Relaxed structures from a DFT study of these cases:
- tetrakis(dimethylamido)hafnium adsorbed on a full inhibitor layer of (dimethylamino)trimethylsilane (bound by SiMe3(NMe2) + H* → SiC3H9* + C2H7N; 2.8 per nm²) on hydroxylated wurtzite ZnO(0001), with 5.6 bridging OH per nm²
- the reaction Hf(NMe2)4 → Hf(NMe2)3* + NMe2* (Hf(NMe2)4 = tetrakis(dimethylamido)hafnium) at a full inhibitor layer of (dimethylamino)trimethylsilane (bound by SiMe3(NMe2) + H* → SiC3H9* + C2H7N; 2.8 per nm²) on hydroxylated wurtzite ZnO(0001), with 5.6 bridging OH per nm²
- the reaction O-H* + Hf(NMe2)4 → O-Hf(NMe2)3* + HNMe2 (Hf(NMe2)4 = tetrakis(dimethylamido)hafnium) at a full inhibitor layer of (dimethylamino)trimethylsilane (bound by SiMe3(NMe2) + H* → SiC3H9* + C2H7N; 2.8 per nm²) on hydroxylated wurtzite ZnO(0001), with 5.6 bridging OH per nm²
- the reaction O-[C3H9Si]* + Hf(NMe2)4 → O-Hf(NMe2)3* + [C3H9Si]NMe2 (Hf(NMe2)4 = tetrakis(dimethylamido)hafnium) at a full inhibitor layer of (dimethylamino)trimethylsilane (bound by SiMe3(NMe2) + H* → SiC3H9* + C2H7N; 2.8 per nm²) on hydroxylated wurtzite ZnO(0001), with 5.6 bridging OH per nm²
- tetrakis(dimethylamido)hafnium adsorbed on a full inhibitor layer of (dimethylamino)trimethylsilane (bound by SiMe3(NMe2) + H* → SiC3H9* + C2H7N; 2.8 per nm²), less one molecule per cell, on hydroxylated wurtzite ZnO(0001), with 5.6 bridging OH per nm²
- the reaction O-H* + Hf(NMe2)4 → O-Hf(NMe2)3* + HNMe2 (Hf(NMe2)4 = tetrakis(dimethylamido)hafnium) at a full inhibitor layer of (dimethylamino)trimethylsilane (bound by SiMe3(NMe2) + H* → SiC3H9* + C2H7N; 2.8 per nm²), less one molecule per cell, on hydroxylated wurtzite ZnO(0001), with 5.6 bridging OH per nm²
- the reaction O-[C3H9Si]* + Hf(NMe2)4 → O-Hf(NMe2)3* + [C3H9Si]NMe2 (Hf(NMe2)4 = tetrakis(dimethylamido)hafnium) at a full inhibitor layer of (dimethylamino)trimethylsilane (bound by SiMe3(NMe2) + H* → SiC3H9* + C2H7N; 2.8 per nm²), less one molecule per cell, on hydroxylated wurtzite ZnO(0001), with 5.6 bridging OH per nm²
- the reaction Hf(NMe2)4 → Hf(NMe2)3* + NMe2* (Hf(NMe2)4 = tetrakis(dimethylamido)hafnium) at a full inhibitor layer of (dimethylamino)trimethylsilane (bound by SiMe3(NMe2) + H* → SiC3H9* + C2H7N; 2.8 per nm²), less one molecule per cell, on hydroxylated wurtzite ZnO(0001), with 5.6 bridging OH per nm²

They can include metastable forms and reference structures, such as a clean host or a free molecule. Learned potentials proposed many of the starting structures, and made any amorphous part.

A slab (C12H48O72Si4Zn64), relaxed in r2SCAN+rVV10 with the first 72 atoms held:
200
Lattice="12.9027 0 0 -6.4513 11.174 0 0 0 27.5" pbc="T T F"
H -0.041 1.796 6
H 6.411 1.796 6
H -1.653 4.59 6
H 4.798 4.59 6
H -3.266 7.383 6
H 3.185 7.383 6
H -4.879 10.177 6
H 1.572 10.177 6
O -0.044 1.796 6.964
O 3.194 1.811 6.997
O 6.407 1.796 6.964
O 9.645 1.811 6.997
O -1.657 4.589 6.964
O 1.581 4.605 6.997
O 4.794 4.589 6.964
O 8.033 4.605 6.997
O -3.27 7.383 6.964
O -0.032 7.398 6.997
O 3.182 7.383 6.964
O 6.42 7.398 6.997
O -4.883 10.176 6.964
O -1.644 10.192 6.997
O 1.569 10.176 6.964
O 4.807 10.192 6.997
Zn 4.696 0.817 7.592
Zn 11.148 0.817 7.592
Zn 1.662 0.919 7.625
Zn 8.113 0.919 7.625
Zn 3.084 3.61 7.592
Zn 9.535 3.61 7.592
Zn 0.049 3.712 7.625
Zn 6.5 3.712 7.625
Zn 1.471 6.404 7.592
Zn 7.922 6.404 7.592
Zn -1.564 6.506 7.625
Zn 4.887 6.506 7.625
Zn -0.142 9.197 7.592
Zn 6.309 9.197 7.592
Zn -3.177 9.299 7.625
Zn 3.275 9.299 7.625
O 1.54 0.836 9.559
O 7.991 0.836 9.559
O 4.808 0.884 9.586
O 11.26 0.884 9.586
O -0.073 3.629 9.559
O 6.379 3.629 9.559
O 3.196 3.677 9.586
O 9.647 3.677 9.586
O -1.686 6.423 9.559
O 4.766 6.423 9.559
O 1.583 6.471 9.586
O 8.034 6.471 9.586
O -3.298 9.216 9.559
O 3.153 9.216 9.559
O -0.03 9.264 9.586
O 6.421 9.264 9.586
Zn 3.163 1.796 10.166
Zn 9.615 1.796 10.166
Zn 1.551 4.59 10.166
Zn 8.002 4.59 10.166
Zn -0.062 7.383 10.166
Zn 6.389 7.383 10.166
Zn -1.675 10.177 10.166
Zn 4.776 10.177 10.166
Zn -0.034 1.787 10.272
Zn 6.417 1.787 10.272
Zn -1.647 4.58 10.272
Zn 4.804 4.58 10.272
Zn -3.26 7.374 10.272
Zn 3.191 7.374 10.272
Zn -4.873 10.168 10.272
Zn 1.578 10.168 10.272
O 3.123 1.764 12.124
O 9.576 1.762 12.124
O 7.952 4.55 12.132
O 1.5 4.552 12.132
O 6.35 7.349 12.124
O -0.102 7.351 12.124
O -1.726 10.139 12.132
O 4.726 10.137 12.132
O -0.023 1.814 12.231
O 6.43 1.811 12.232
O -1.63 4.602 12.23
O 4.823 4.599 12.23
O -3.248 7.401 12.231
O 3.204 7.398 12.232
O -4.855 10.189 12.23
O 1.598 10.187 12.23
Zn 11.223 0.849 12.676
Zn 4.77 0.851 12.676
Zn 3.157 3.648 12.671
Zn 9.61 3.646 12.671
Zn 1.544 6.438 12.676
Zn 7.997 6.436 12.675
Zn -0.068 9.236 12.67
Zn 6.384 9.234 12.671
Zn 1.561 0.862 12.949
Zn 8.015 0.859 12.949
Zn -1.664 6.45 12.948
Zn 4.789 6.446 12.948
Zn 6.395 3.649 12.971
Zn -0.058 3.652 12.971
Zn -3.284 9.239 12.971
Zn 3.169 9.237 12.971
O 4.755 0.833 14.604
O 11.21 0.826 14.604
O 3.144 3.636 14.596
O 9.6 3.629 14.596
O 1.529 6.42 14.604
O 7.985 6.413 14.603
O -0.081 9.224 14.595
O 6.374 9.216 14.596
O 1.58 0.885 14.943
O 8.036 0.877 14.943
O -1.645 6.472 14.942
O 4.811 6.464 14.942
O -0.053 3.661 15
O 6.402 3.655 15
O -3.278 9.248 15
O 3.176 9.241 15.001
Zn 3.241 1.831 15.292
Zn 9.697 1.824 15.293
Zn 1.627 4.614 15.304
Zn 8.082 4.607 15.304
Zn 0.016 7.419 15.293
Zn 6.471 7.412 15.292
Zn -1.599 10.2 15.304
Zn 4.856 10.194 15.305
Zn -0.2 1.701 15.558
Zn 6.256 1.698 15.554
Zn -1.818 4.511 15.569
Zn 4.634 4.506 15.574
Zn -3.425 7.288 15.557
Zn 3.031 7.285 15.553
Zn -5.044 10.097 15.57
Zn 1.407 10.092 15.575
O 3.02 5.412 16.661
O 9.477 5.399 16.661
O -0.207 10.997 16.661
O 6.25 10.985 16.662
O 10.973 2.549 16.78
O 4.513 2.568 16.779
O 7.748 8.138 16.779
O 1.284 8.155 16.779
H 2.939 5.278 17.609
H 9.4 5.255 17.608
H 6.172 10.841 17.609
H -0.288 10.861 17.609
H 0.593 5.296 17.839
H 7.045 5.28 17.836
H -2.638 10.887 17.834
H 3.82 10.866 17.846
H 2.304 0.629 17.865
H 8.762 0.61 17.858
H -0.919 6.208 17.857
H 5.536 6.197 17.859
Si 4.219 2.144 18.329
Si 10.674 2.127 18.33
Si 0.989 7.73 18.329
Si 7.449 7.713 18.328
C 3.278 0.512 18.357
C 9.732 0.495 18.359
C 0.052 6.095 18.356
C 6.508 6.08 18.355
H 2.184 3.548 18.682
H 8.638 3.533 18.673
H -1.049 9.131 18.679
H 5.412 9.116 18.675
H 0.12 1.392 18.841
H 6.574 1.419 18.822
H -3.1 6.992 18.828
H 3.346 7.015 18.821
C 3.127 3.39 19.214
C 9.579 3.374 19.209
C -0.107 8.973 19.213
C 6.353 8.957 19.21
C -0.637 2.023 19.314
C 5.814 2.036 19.308
H 10.084 4.337 19.331
H 3.632 4.353 19.334
C -3.862 7.607 19.312
C 2.583 7.625 19.309
H 0.396 9.937 19.336
H 6.857 9.921 19.333
H 3.085 0.169 19.378
H 9.53 0.159 19.381
H -0.206 3.023 19.413
H 6.239 3.038 19.422
H 6.311 5.74 19.376
H -0.147 5.756 19.377
H -3.439 8.609 19.429
H 3.003 8.628 19.43
H 2.872 3.034 20.217
H 9.318 3.019 20.21
H -0.365 8.615 20.214
H 6.094 8.601 20.211
H -0.81 1.639 20.324
H 5.647 1.635 20.311
H -4.031 7.205 20.315
H 2.418 7.218 20.311

A slab (C12H48O72Si4Zn64), relaxed in r2SCAN+rVV10 with the first 72 atoms held:
200
Lattice="12.9027 0 0 -6.4513 11.174 0 0 0 27.5" pbc="T T F"
H -0.041 1.796 6
H 6.411 1.796 6
H -1.653 4.59 6
H 4.798 4.59 6
H -3.266 7.383 6
H 3.185 7.383 6
H -4.879 10.177 6
H 1.572 10.177 6
O -0.044 1.796 6.964
O 3.194 1.811 6.997
O 6.407 1.796 6.964
O 9.645 1.811 6.997
O -1.657 4.589 6.964
O 1.581 4.605 6.997
O 4.794 4.589 6.964
O 8.033 4.605 6.997
O -3.27 7.383 6.964
O -0.032 7.398 6.997
O 3.182 7.383 6.964
O 6.42 7.398 6.997
O -4.883 10.176 6.964
O -1.644 10.192 6.997
O 1.569 10.176 6.964
O 4.807 10.192 6.997
Zn 4.696 0.817 7.592
Zn 11.148 0.817 7.592
Zn 1.662 0.919 7.625
Zn 8.113 0.919 7.625
Zn 3.084 3.61 7.592
Zn 9.535 3.61 7.592
Zn 0.049 3.712 7.625
Zn 6.5 3.712 7.625
Zn 1.471 6.404 7.592
Zn 7.922 6.404 7.592
Zn -1.564 6.506 7.625
Zn 4.887 6.506 7.625
Zn -0.142 9.197 7.592
Zn 6.309 9.197 7.592
Zn -3.177 9.299 7.625
Zn 3.275 9.299 7.625
O 1.54 0.836 9.559
O 7.991 0.836 9.559
O 4.808 0.884 9.586
O 11.26 0.884 9.586
O -0.073 3.629 9.559
O 6.379 3.629 9.559
O 3.196 3.677 9.586
O 9.647 3.677 9.586
O -1.686 6.423 9.559
O 4.766 6.423 9.559
O 1.583 6.471 9.586
O 8.034 6.471 9.586
O -3.298 9.216 9.559
O 3.153 9.216 9.559
O -0.03 9.264 9.586
O 6.421 9.264 9.586
Zn 3.163 1.796 10.166
Zn 9.615 1.796 10.166
Zn 1.551 4.59 10.166
Zn 8.002 4.59 10.166
Zn -0.062 7.383 10.166
Zn 6.389 7.383 10.166
Zn -1.675 10.177 10.166
Zn 4.776 10.177 10.166
Zn -0.034 1.787 10.272
Zn 6.417 1.787 10.272
Zn -1.647 4.58 10.272
Zn 4.804 4.58 10.272
Zn -3.26 7.374 10.272
Zn 3.191 7.374 10.272
Zn -4.873 10.168 10.272
Zn 1.578 10.168 10.272
O 3.13 1.754 12.124
O 9.57 1.774 12.127
O 1.511 4.543 12.128
O 7.947 4.564 12.13
O -0.096 7.345 12.123
O 6.341 7.36 12.122
O -1.73 10.125 12.136
O 4.713 10.151 12.134
O -0.017 1.798 12.234
O 6.423 1.817 12.232
O -1.623 4.585 12.227
O 4.818 4.607 12.229
O -3.242 7.391 12.235
O 3.2 7.412 12.227
O -4.85 10.175 12.23
O 1.589 10.195 12.236
Zn 4.775 0.838 12.678
Zn 11.214 0.859 12.684
Zn 3.164 3.638 12.676
Zn 9.602 3.659 12.675
Zn 1.553 6.43 12.667
Zn 7.987 6.449 12.677
Zn -0.07 9.228 12.677
Zn 6.373 9.245 12.668
Zn 1.573 0.846 12.946
Zn 8.01 0.872 12.948
Zn -1.655 6.432 12.936
Zn 4.779 6.457 12.945
Zn -0.045 3.643 12.961
Zn 6.392 3.659 12.966
Zn -3.286 9.225 12.985
Zn 3.162 9.242 12.978
O 4.773 0.793 14.606
O 11.186 0.871 14.618
O 3.169 3.603 14.601
O 9.57 3.679 14.6
O 1.553 6.393 14.589
O 7.961 6.467 14.603
O -0.077 9.194 14.605
O 6.341 9.258 14.588
O 1.607 0.85 14.94
O 8.026 0.909 14.948
O -1.618 6.425 14.927
O 4.785 6.483 14.934
O -0.02 3.638 14.984
O 6.398 3.678 14.991
O -3.29 9.211 15.036
O 3.156 9.258 15.017
Zn 3.265 1.801 15.3
Zn 9.68 1.878 15.305
Zn 1.652 4.593 15.307
Zn 8.057 4.661 15.31
Zn 0.038 7.38 15.281
Zn 6.431 7.447 15.293
Zn -1.598 10.168 15.319
Zn 4.83 10.232 15.313
Zn -0.163 1.697 15.518
Zn -3.394 7.264 15.539
Zn 1.405 10.116 15.545
Zn 6.247 1.71 15.556
Zn -1.808 4.496 15.57
Zn 4.643 4.52 15.553
Zn 3.01 7.281 15.59
Zn -5.068 10.074 15.598
O 3.039 5.372 16.657
O 9.431 5.499 16.663
O -0.182 10.941 16.673
O 6.226 11.052 16.657
O 4.579 2.494 16.776
O 10.948 2.708 16.765
O 1.303 8.032 16.798
O 7.542 8.191 16.839
H 2.926 5.256 17.604
H 9.319 5.468 17.617
H -1.557 8.848 17.639
H -0.247 10.824 17.625
H 6.128 10.942 17.606
H 5.378 5.954 17.695
H -1.63 7.087 17.743
H 7.011 5.27 17.773
H 2.38 0.593 17.85
H 8.802 0.844 17.911
H -2.601 10.795 17.927
H 3.839 11.075 17.948
H 4.792 8.871 18.147
C 6.325 5.979 18.248
C -1.204 7.983 18.208
Si 4.318 2.067 18.332
Si 10.734 2.333 18.34
H 0.737 5.377 18.348
Si 7.012 7.734 18.311
Si 0.67 7.866 18.294
C 3.329 0.465 18.386
C 9.764 0.732 18.427
H 6.726 1.434 18.692
H 0.208 1.595 18.672
H 2.319 3.487 18.777
H 8.753 3.779 18.838
C 5.566 8.777 18.916
C 1.001 6.18 19.044
C -0.524 2.185 19.23
C 3.293 3.336 19.248
H -1.634 8.06 19.21
H 5.856 9.784 19.233
H 1.049 10.164 19.244
C 5.937 1.917 19.272
C 9.745 3.628 19.274
H 3.812 4.298 19.298
H -2.632 4.588 19.301
H 6.118 5.607 19.257
H 2.043 6.045 19.343
H 3.079 0.181 19.413
H -0.087 3.176 19.387
H -3.767 7.069 19.439
H 9.543 0.432 19.454
H 6.3 2.914 19.539
C 1.336 9.139 19.491
H 2.429 9.112 19.51
C 8.359 7.818 19.604
H -4.06 8.798 19.592
H 5.101 8.298 19.784
H 0.393 6.044 19.944
H 5.815 1.356 20.204
H -0.642 1.727 20.216
H 3.106 3.014 20.276
H 9.596 3.314 20.311
H 0.98 8.932 20.504
H 7.948 7.655 20.604

A slab (C20H72HfN4O72Si4Zn64), relaxed in r2SCAN+rVV10 with the first 72 atoms held:
237
Lattice="12.9027 0 0 -6.4513 11.174 0 0 0 32.5" pbc="T T F"
H -0.041 1.796 6
H 6.411 1.796 6
H -1.653 4.59 6
H 4.798 4.59 6
H -3.266 7.383 6
H 3.185 7.383 6
H -4.879 10.177 6
H 1.572 10.177 6
O -0.044 1.796 6.964
O 3.194 1.811 6.997
O 6.407 1.796 6.964
O 9.645 1.811 6.997
O -1.657 4.589 6.964
O 1.581 4.605 6.997
O 4.794 4.589 6.964
O 8.033 4.605 6.997
O -3.27 7.383 6.964
O -0.032 7.398 6.997
O 3.182 7.383 6.964
O 6.42 7.398 6.997
O -4.883 10.176 6.964
O -1.644 10.192 6.997
O 1.569 10.176 6.964
O 4.807 10.192 6.997
Zn 4.696 0.817 7.592
Zn 11.148 0.817 7.592
Zn 1.662 0.919 7.625
Zn 8.113 0.919 7.625
Zn 3.084 3.61 7.592
Zn 9.535 3.61 7.592
Zn 0.049 3.712 7.625
Zn 6.5 3.712 7.625
Zn 1.471 6.404 7.592
Zn 7.922 6.404 7.592
Zn -1.564 6.506 7.625
Zn 4.887 6.506 7.625
Zn -0.142 9.197 7.592
Zn 6.309 9.197 7.592
Zn -3.177 9.299 7.625
Zn 3.275 9.299 7.625
O 1.54 0.836 9.559
O 7.991 0.836 9.559
O 4.808 0.884 9.586
O 11.26 0.884 9.586
O -0.073 3.629 9.559
O 6.379 3.629 9.559
O 3.196 3.677 9.586
O 9.647 3.677 9.586
O -1.686 6.423 9.559
O 4.766 6.423 9.559
O 1.583 6.471 9.586
O 8.034 6.471 9.586
O -3.298 9.216 9.559
O 3.153 9.216 9.559
O -0.03 9.264 9.586
O 6.421 9.264 9.586
Zn 3.163 1.796 10.166
Zn 9.615 1.796 10.166
Zn 1.551 4.59 10.166
Zn 8.002 4.59 10.166
Zn -0.062 7.383 10.166
Zn 6.389 7.383 10.166
Zn -1.675 10.177 10.166
Zn 4.776 10.177 10.166
Zn -0.034 1.787 10.272
Zn 6.417 1.787 10.272
Zn -1.647 4.58 10.272
Zn 4.804 4.58 10.272
Zn -3.26 7.374 10.272
Zn 3.191 7.374 10.272
Zn -4.873 10.168 10.272
Zn 1.578 10.168 10.272
O 3.116 1.78 12.123
O 1.507 4.576 12.112
O 7.938 4.571 12.118
O -0.08 7.385 12.093
O 6.348 7.388 12.136
O -1.715 10.178 12.124
O 6.444 1.799 12.225
O 9.647 1.756 12.16
O -1.672 4.574 12.204
O 4.828 4.583 12.202
O -3.242 7.389 12.211
O 3.217 7.427 12.217
O 4.759 10.112 12.182
O 1.646 10.171 12.217
O -0.078 1.794 12.264
O -4.907 10.166 12.318
Zn -0.037 9.265 12.642
Zn 4.772 0.888 12.696
Zn 3.163 3.678 12.685
Zn 9.561 3.65 12.728
Zn 7.977 6.444 12.681
Zn 1.565 6.47 12.652
Zn -1.62 6.431 12.832
Zn 8.048 0.845 12.901
Zn 11.212 0.767 12.86
Zn 1.552 0.903 12.886
Zn -0.062 3.688 12.887
Zn 4.785 6.43 12.899
Zn -3.244 9.224 12.876
Zn 6.32 9.186 12.906
Zn 6.401 3.654 12.976
Zn 3.196 9.237 13.064
O -0.086 9.291 14.548
O 4.702 0.896 14.631
O 3.112 3.695 14.591
O 9.442 3.701 14.643
O 1.517 6.497 14.56
O 8.006 6.564 14.592
O -1.541 6.433 14.776
O 4.752 6.403 14.843
O 11.257 0.625 14.856
O 8.098 0.835 14.869
O 6.367 3.613 14.944
O -0.056 3.739 14.883
O 6.388 9.147 14.937
O -3.228 9.223 14.948
O 1.527 0.927 14.952
O 3.157 9.191 15.081
Zn -4.912 10.172 15.11
Zn 9.697 1.849 15.278
Zn -0.239 1.862 15.324
Zn 3.241 1.944 15.333
Zn 1.596 4.694 15.283
Zn -3.241 7.241 15.314
Zn 0.01 7.472 15.265
Zn -1.562 10.256 15.276
Zn 6.362 1.701 15.432
Zn -1.866 4.541 15.535
Zn 7.946 4.765 15.458
Zn 3.069 7.247 15.504
Zn 6.39 7.228 15.486
Zn 1.412 10.076 15.609
Zn 4.649 4.527 15.662
Zn 4.8 10.006 15.954
O 10.941 2.758 16.617
O 2.886 5.487 16.621
O -3.249 5.645 16.615
O -0.174 11.133 16.609
O 0.914 8.263 16.844
O 4.357 2.83 16.89
O 6.722 5.852 16.91
H 3.832 0.077 17.107
H -2.043 7.563 17.319
H 7.171 9.217 17.311
H 2.164 0.592 17.421
H 8.802 1.096 17.483
H 8.499 3.435 17.466
H -0.159 0.526 17.641
H 6.825 2.845 17.589
H 2.735 5.502 17.569
H 9.597 5.714 17.571
H -3.952 9.185 17.636
H -0.223 11.111 17.569
H 0.45 2.226 17.678
H -1.923 9.295 17.704
C 3.169 0.537 17.844
O 5.188 9.767 17.828
H 4.297 7.433 17.962
C -1.668 8.291 18.044
C -4.945 8.965 18.024
Si 10.965 2.145 18.145
C 7.596 3.442 18.084
H 2.688 8.122 18.111
H 3.503 11.051 18.081
C 9.569 0.888 18.238
C -0.183 1.481 18.18
H 0.012 5.618 18.155
H 7.89 7.899 18.221
Si 3.898 2.192 18.318
Si 0.169 8.079 18.283
Si 6.967 5.178 18.373
H 1.843 3.612 18.625
H 4.586 4.74 18.713
C 3.46 7.573 18.654
H -3.285 11.05 18.704
H 3.07 6.581 18.896
H 7.852 2.941 19.018
H 10.219 4.342 18.976
C 0.272 6.327 18.952
H -2.209 8.104 18.973
H -5.192 10.709 18.968
H 6.065 1.188 19.122
H 9.06 0.908 19.202
H 0.253 1.336 19.165
H 9.137 6.348 19.246
C 2.599 3.161 19.272
C 5.381 5.158 19.325
N -5.232 9.732 19.252
H 0.266 10.344 19.299
C 10.777 3.512 19.409
H 1.229 6.024 19.373
C 0.693 9.367 19.536
C 5.236 1.746 19.558
C 8.157 6.004 19.584
H 5.11 6.185 19.563
H 1.776 9.487 19.59
H -1.155 3.901 19.723
H -0.48 6.202 19.738
Hf 5.385 9.599 19.842
H 3.031 3.952 19.884
N 3.881 8.222 19.875
H -3.206 9.639 19.927
H 2.072 2.484 19.953
H 5.671 2.603 20.067
H 7.658 6.855 20.052
H 4.777 1.11 20.323
H 10.238 3.188 20.301
H 5.441 4.609 20.265
C -4.224 9.54 20.31
H 8.335 5.276 20.382
H 0.328 9.109 20.534
N 11.281 0.166 20.833
H -4.348 8.557 20.756
C 3.207 7.69 21.042
H 2.12 7.825 20.991
H 0.337 0.915 21.126
H -4.377 10.282 21.092
H 2.848 10.681 21.095
H -0.919 2.148 21.178
H 3.384 6.608 21.16
H 5.643 6.626 21.338
C 12.205 1.105 21.435
H 9.532 1.231 21.404
C 9.998 0.237 21.506
N 6.126 8.652 21.636
H 3.567 8.188 21.943
C 6.096 7.277 22.076
H 7.107 6.889 22.297
H 12.192 1.038 22.533
H 6.824 10.461 22.495
H 10.095 0.039 22.585
C 6.691 9.409 22.733
H 5.523 7.167 23.014
H 7.678 9.019 23.045
H 6.049 9.358 23.63

A slab (C18H65HfN3O72Si4Zn64), relaxed in r2SCAN+rVV10 with the first 72 atoms held:
227
Lattice="12.9027 0 0 -6.4513 11.174 0 0 0 32.5" pbc="T T F"
H -0.041 1.796 6
H 6.411 1.796 6
H -1.653 4.59 6
H 4.798 4.59 6
H -3.266 7.383 6
H 3.185 7.383 6
H -4.879 10.177 6
H 1.572 10.177 6
O -0.044 1.796 6.964
O 3.194 1.811 6.997
O 6.407 1.796 6.964
O 9.645 1.811 6.997
O -1.657 4.589 6.964
O 1.581 4.605 6.997
O 4.794 4.589 6.964
O 8.033 4.605 6.997
O -3.27 7.383 6.964
O -0.032 7.398 6.997
O 3.182 7.383 6.964
O 6.42 7.398 6.997
O -4.883 10.176 6.964
O -1.644 10.192 6.997
O 1.569 10.176 6.964
O 4.807 10.192 6.997
Zn 4.696 0.817 7.592
Zn 11.148 0.817 7.592
Zn 1.662 0.919 7.625
Zn 8.113 0.919 7.625
Zn 3.084 3.61 7.592
Zn 9.535 3.61 7.592
Zn 0.049 3.712 7.625
Zn 6.5 3.712 7.625
Zn 1.471 6.404 7.592
Zn 7.922 6.404 7.592
Zn -1.564 6.506 7.625
Zn 4.887 6.506 7.625
Zn -0.142 9.197 7.592
Zn 6.309 9.197 7.592
Zn -3.177 9.299 7.625
Zn 3.275 9.299 7.625
O 1.54 0.836 9.559
O 7.991 0.836 9.559
O 4.808 0.884 9.586
O 11.26 0.884 9.586
O -0.073 3.629 9.559
O 6.379 3.629 9.559
O 3.196 3.677 9.586
O 9.647 3.677 9.586
O -1.686 6.423 9.559
O 4.766 6.423 9.559
O 1.583 6.471 9.586
O 8.034 6.471 9.586
O -3.298 9.216 9.559
O 3.153 9.216 9.559
O -0.03 9.264 9.586
O 6.421 9.264 9.586
Zn 3.163 1.796 10.166
Zn 9.615 1.796 10.166
Zn 1.551 4.59 10.166
Zn 8.002 4.59 10.166
Zn -0.062 7.383 10.166
Zn 6.389 7.383 10.166
Zn -1.675 10.177 10.166
Zn 4.776 10.177 10.166
Zn -0.034 1.787 10.272
Zn 6.417 1.787 10.272
Zn -1.647 4.58 10.272
Zn 4.804 4.58 10.272
Zn -3.26 7.374 10.272
Zn 3.191 7.374 10.272
Zn -4.873 10.168 10.272
Zn 1.578 10.168 10.272
O 3.118 1.796 12.132
O 1.535 4.576 12.118
O 7.954 4.567 12.134
O -0.091 7.39 12.097
O 6.359 7.376 12.131
O -1.728 10.17 12.124
O 9.629 1.733 12.151
O 6.44 1.796 12.226
O -1.651 4.58 12.204
O 4.839 4.578 12.198
O -3.264 7.38 12.23
O 3.195 7.437 12.202
O 4.761 10.104 12.175
O 1.626 10.185 12.222
O -0.069 1.804 12.254
O -4.903 10.173 12.312
Zn 4.77 0.882 12.69
Zn 9.587 3.628 12.683
Zn 3.184 3.687 12.736
Zn 7.963 6.435 12.725
Zn 1.557 6.471 12.653
Zn -0.049 9.269 12.656
Zn 11.221 0.774 12.812
Zn -1.626 6.436 12.839
Zn 1.555 0.908 12.886
Zn 8.028 0.85 12.943
Zn -0.037 3.694 12.885
Zn 4.768 6.434 12.863
Zn -3.252 9.222 12.889
Zn 6.332 9.178 12.879
Zn 6.395 3.644 12.98
Zn 3.179 9.242 13.039
O 4.69 0.876 14.619
O 9.56 3.622 14.604
O 1.497 6.501 14.56
O -0.117 9.299 14.566
O 3.191 3.729 14.651
O 7.957 6.501 14.668
O 11.283 0.64 14.795
O -1.556 6.441 14.792
O 4.686 6.454 14.774
O 8.071 0.85 14.919
O -0.003 3.755 14.877
O 6.412 9.111 14.896
O 1.523 0.935 14.954
O 6.423 3.611 14.95
O -3.257 9.202 14.973
O 3.134 9.222 15.05
Zn -4.931 10.177 15.127
Zn 9.729 1.797 15.276
Zn 3.262 1.954 15.324
Zn 8.041 4.645 15.345
Zn 1.652 4.711 15.299
Zn -3.264 7.214 15.325
Zn 0.004 7.481 15.266
Zn -1.601 10.256 15.312
Zn -0.226 1.88 15.356
Zn 6.289 1.717 15.523
Zn -1.798 4.517 15.509
Zn 6.316 7.197 15.499
Zn 3.042 7.278 15.497
Zn 1.385 10.092 15.613
Zn 4.736 4.622 15.796
Zn 4.822 10.032 15.777
O 11.093 2.693 16.633
O 9.618 5.509 16.554
O -0.234 11.118 16.646
O 2.897 5.545 16.657
O 0.964 8.266 16.842
O 4.495 2.694 16.862
O 6.114 5.804 16.966
H 2.223 0.691 17.155
H -2.061 7.403 17.449
H 8.747 1.302 17.524
H 8.396 3.58 17.466
H 9.557 5.541 17.511
H -1.979 9.173 17.456
H 2.704 5.588 17.596
O 5.304 9.834 17.625
H -0.328 11.104 17.602
H -2.84 10.935 17.749
H 6.742 3.025 17.77
H -0.033 0.576 17.871
H 3.384 11.13 17.887
C 2.943 0.596 17.973
H 8.467 7.286 17.954
C -1.686 8.273 18
H 0.489 2.246 18.142
H 4.428 7.391 18.074
C 9.533 0.959 18.207
Si 10.985 2.159 18.19
C 7.549 3.656 18.154
H 0.045 5.616 18.152
Si 3.908 2.17 18.295
Si 0.162 8.09 18.253
H 1.927 3.679 18.373
Si 6.855 5.391 18.364
H 2.718 7.669 18.407
C -0.205 1.469 18.479
C 8.109 6.705 18.807
H 2.366 0.335 18.857
C 0.294 6.345 18.934
C 3.672 7.385 18.862
H -2.215 8.287 18.955
H 7.876 3.226 19.103
C 2.709 3.381 19.076
H 10.038 4.294 19.119
H 9.064 0.876 19.186
H 6.077 1.235 19.165
H 3.59 6.346 19.205
H 1.268 6.079 19.343
H -4.159 9.533 19.252
H 0.398 10.346 19.31
C 10.743 3.528 19.441
H 3.197 4.293 19.419
H 8.98 6.34 19.361
H 0.068 1.256 19.513
H 7.59 7.404 19.467
C 0.738 9.33 19.523
C 5.196 1.722 19.588
H 1.829 9.357 19.558
Hf 5.341 9.758 19.561
H -1.206 4.012 19.659
H -0.442 6.214 19.733
H 2.216 2.929 19.942
H 5.004 4.659 19.961
C 5.866 5.32 19.952
N 4.045 8.251 19.964
H 5.56 2.585 20.146
H 4.747 1.03 20.306
H 5.556 6.32 20.259
C -4.377 9.463 20.315
H 10.362 3.114 20.379
H 0.372 9.077 20.522
N 7.109 9.366 20.549
H 6.564 4.951 20.714
H -3.843 8.58 20.699
H -3.935 10.34 20.82
H 2.572 10.698 20.9
N 4.624 11.165 20.946
H 2.334 7.781 21.116
C 3.426 7.852 21.21
H 9.368 1.202 21.348
C 9.727 0.16 21.434
H 0.119 0.58 21.515
H 3.784 6.866 21.544
H 11.802 1.857 21.677
C 11.978 0.773 21.772
C 6.872 8.934 21.919
H 3.638 8.577 21.998
H 7.254 7.915 22.09
H 5.807 8.935 22.161
H 3.205 11.077 22.505
H -5.534 9.599 22.641
H 11.855 0.527 22.839
